Compound & Symmetry & System & Method & Net spin moment of the cell [μB] & Largest spin moment on one atom [μB] \\
\hline
orthorhombic Br4 Cd1 Na2 & Cmmm & neutral vacant Na site, 28-atom cell & r2SCAN & 1 & 0.090 \\
rhombohedral Bi2 Mn1 O6 Zn1 & R3 & Al substitutional on Zn, 1 in 4 & PBEsol & 13 & 3.213 \\